Compound, Symmetry, Case, Method, Remark, Result
Ag6ZnGa5, C2/m, "(010) surface plane, 8.7 Å thick layer", hybrid DFT (HSE06), -, calculated band gap 0.00 eV
K2NiF4-type Ba2SnO4, -, "(100) surface plane, 6.2 Å thick layer", hybrid DFT (HSE06), -, calculated band gap 3.05 eV
AsP, P21/m, -, r2SCAN+D3(BJ), -, density of states within about 0.2 eV of the Fermi level 0.112 states/eV per atom
Y2AgSe, Cmcm, "(001) surface plane, 8.3 Å thick layer", DFT (PBEsol), -, work function 3.33 eV
Ge2C, I41/amd, "neutral O interstitial, 30-atom cell, C-rich", r2SCAN+rVV10, doubtful: it includes the strain energy of another functional's geometry, formation energy -1.77 eV
TiNbWAl, F-43m, "(110) surface, 9.0 Å film", DFT (r2SCAN), -, mean distance to the nearest neighbour 2.699 Å; distance between the film's outermost nuclei 6.834 Å; shortest distance between two atoms 2.622 Å
Nb3Te4, P63/m, "Na substituting for Nb, 1 in 18", DFT (r2SCAN), -, density of states within about 0.4 eV of the Fermi level 0.377 states/eV per atom
2H-SnS2, -, "Br replacing S (Br_S), sublattice concentration 1/18", r2SCAN+D3(BJ), -, substitution energy 0.22 eV
ScPtPdIn, F-43m, "(110) surface plane, 6.9 Å thick layer", MACE-MPA-0 (machine-learned potential), -, surface energy 1.01 J/m2
Li2HgBr4, P-42m, "neutral vacancy on the Li sublattice (V_Li), 28-atom cell, chemical potentials of the pure elements", LAK, doubtful: it includes the strain energy of another functional's geometry, formation energy 4.58 eV
V2MoIr, Fm-3m, "Pt replacing Ir (Pt_Ir), sublattice concentration 1/8", optB88-vdW, doubtful: it includes the strain energy of another functional's geometry, substitution energy 0.39 eV
Ca5Ag3, Fmmm, "neutral vacancy on the Ag sublattice (V_Ag) (10-fold site), 32-site supercell", DFT (r2SCAN), -, mean outward shift of the defect site's first shell of neighbours 0.070 Å; largest shift of a host atom 0.090 Å
TiTa2Mo6, P-31m, "(10-10) surface plane, 13.3 Å thick layer", DFT (r2SCAN), -, work function 4.58 eV
ordered ZrTa0.5Nb0.5Te4, P-3m1, "neutral vacancy on the Te sublattice (V_Te) (site 3 of 4), 36-atom cell, chemical potentials of the pure elements", DFT (r2SCAN), doubtful: it includes the strain energy of another functional's geometry, formation energy 2.52 eV
ordered In0.2Ga0.4Al0.4N, Imm2, "neutral O interstitial (O_i), 30-atom cell, chemical potentials of the pure elements", SevenNet-0 (machine-learned potential), -, formation energy 1.25 eV
barium iridium gallium nitride (Ba2IrGaN), P4/mmm, "Ir-site Bi, on 1 of 6 sublattice sites", DFT (r2SCAN), -, lattice constant a 5.852 Å; lattice constant c 3.914 Å; mean distance from the doped site to its 2 nearest neighbours 2.403 Å; change in volume per atom 3.825 %
Co4PtNiAl2, C2/m, "neutral antisite Co on the Al sublattice (Co_Al), 32-site supercell", DFT (PBEsol), -, mean outward shift of the defect site's first shell of neighbours -0.036 Å; largest shift of a host atom 0.053 Å
AgSbS2, P2/c, -, PET-OMAD-S (machine-learned potential), -, lowest optical phonon at the zone centre (negative if imaginary) 29.32 cm⁻¹
La3GeS2, Immm, -, DFT (PBEsol), -, lowest optical phonon at the zone centre (negative if imaginary) 95.13 cm⁻¹
K2TaBr4I2, I4/mmm, -, DFT-LDA, -, formation energy -1.44 eV/atom
Mg2TaN3, C2/m, "Mo replacing Ta (Mo_Ta), sublattice concentration 1/6", DFT-LDA, "doubtful: the moment doesn't fit the electron count, so bands are partly filled on this k-mesh", net spin moment of the cell 0.523 μB; largest spin moment on one atom 0.286 μB
Ca3Au9Sn2, C2/m, -, PET-MAD-S 1.6 (machine-learned potential), doubtful: it relaxed to a cell whose proportions differ from the given one's by over 8%, lowest optical phonon at the zone centre (negative if imaginary) 20.63 cm⁻¹
Ba2SrPd4Bi3, C222, "Sn substituting for Bi (5-fold site), 1 in 9", DFT (r2SCAN), -, substitution energy -0.25 eV
TaMoN2, P-6m2, "(11-20) surface plane, 4.3 Å thick layer", optB88-vdW, -, density of states within about 0.2 eV of the Fermi level 0.535 states/eV per atom